Simulation summary

Q: What does r2SCAN meta-GGA give for cubic Ba₂SrRhO₆ in Fm-3m?
A: The average Bader charge of Ba is 1.61 e, the average Bader charge of Sr is 1.56 e, the average Bader charge of Rh is 2.05 e and the average Bader charge of O is -1.14 e.

Task: estimate the r2SCAN meta-GGA result for rhombohedral CsNa₂TlF₆ in R3.
Answer: theoretical minimum vertical band gap in the presence of SOC 4.03 eV

Task: estimate the r2SCAN meta-GGA result for tetragonal Fe₂CoRh in P4/mmm.
Answer: elastic constant C11 276 GPa, elastic constant C12 165 GPa, elastic constant C13 164 GPa, elastic constant C33 288 GPa, elastic constant C44 132 GPa and elastic constant C66 129 GPa

Task: estimate the HSE06 hybrid DFT result for triclinic K₃Ag₂HP₄O₁₄ in P-1.
Answer: largest magnitude of the magnetisation integrated over one Ag-centred atomic sphere 0.55 μ_B

Task: estimate the r2SCAN meta-GGA result for BaCaAu in P21/c.
Answer: V/N 39.1 Å^3/atom

Q: What does r2SCAN meta-GGA give for rhombohedral BaNi₃ in R-3m (remark: metallic, and in good metals electrons carry most of the heat)?
A: The bulk-to-shear modulus ratio is 2.45, the v_l is 4.25 km s⁻¹, the transverse acoustic velocity is 2.18 km s⁻¹, the average sound velocity is 2.44 km s⁻¹, the Debye temperature θ_D is 272 K and the κ_ph,min is 0.67 W m-1 K-1.

Q: What does r2SCAN meta-GGA give for CaMgAg in Pnma?
A: The principal component of the electric field gradient at the calcium site is 1.12 ×10²¹ V/m², the asymmetry parameter η of the Ca EFG tensor is 0.33, the abs(C_Q) for Ca is 1.11 MHz, the max. NQR freq. (Ca) is 0.234 MHz, the principal component of the electric field gradient at the magnesium site is -0.48 ×10²¹ V/m² and the asymmetry parameter η of the Mg EFG tensor is 0.05.

Task: estimate the r2SCAN meta-GGA result for monoclinic Ti₈AlBi₂ in C2/m.
Answer: free-carrier plasma frequency 1.23 eV, root-mean-square Fermi velocity 1.47 ×10⁵ m/s, resistivity–mean free path product (ρλ) 52.1 ×10⁻¹⁶ Ω m², plasma frequency along the direction where it is lowest 1.12 eV, plasma frequency along the direction where it is highest 1.33 eV and product of resistivity and electron mean free path along the most favourable axis 45.9 ×10⁻¹⁶ Ω m²